First-principles data

According to N12-SX, KNiRhCl6 (space group P312) has a calculated band gap of 3.70 eV.
At the revTPSS level, Y2SO6 (space group I-42m) shows a V/N of 12.8 Å³/atom.
According to LDA (VWN), Cl$_{3}$CsPb (space group Pm$\bar{3}$m) (lattice parameters set to CsPbBr$_{3}$ values) has a calculated minimum direct band gap of 2.312 eV.
At the vdW-DF2 level, KPH (space group P1) (+1.5% uniaxial strain along [100]) (remark: doubtful) shows a hole conductivity effective mass (directional harmonic mean) of 2.400 m₀.
According to vdW-DF2, MnO$_{6}$PbW (space group P312) (magnetic configuration: parallel) has a maximum local spin moment of 2.625 Bohr magnetons.
According to HSE06, PdCo2Pt5Ni2 (space group P2/m) (remark: doubtful) has an enthalpy of formation of -0.40 eV atom⁻¹.
According to r2SCAN, Ag$_{2}$BeGeSTe$_{3}$ (space group P1) has a V/N of 26.2 Å³/atom.
At the AM05 level, Si$_{2}$Y (space group Cmcm) (remark: doubtful: it includes the strain energy of another functional's geometry) shows an enthalpy of formation of -0.59 eV atom⁻¹.
According to r²SCAN-L, NbS$_{8}$Ta$_{2}$Ti (space group P2/m) (shear strain of +3.6% between the [100] and [001] directions) has a calculated band gap of 0.00 eV.
At the PBEsol level, KMn$_{2}$S$_{2}$ (space group I4/mmm) shows a V/N of 16.9 Å³/atom.
According to MACE-MPA-0 (machine-learned potential), Hf4AlC3 (space group P63/mmc) (-1% biaxial strain in the (11-20) plane) has a V/N of 14.4 Å³/atom.
At the PBEsol level, Co6AlGa (space group P4/mmm) (+0.75% biaxial strain in the (110) plane) shows a magnetic moment of 0.91 μB/atom.